DFT results

Q: What does DFT-PBEsol give for tetragonal Ti9Si7 in I-42m?
A: The energy of formation is -0.78 eV per atom.

Task: estimate the DFT-r2SCAN result for trigonal BaCa8Pd in P-31m.
Answer: energy of formation -0.15 eV per atom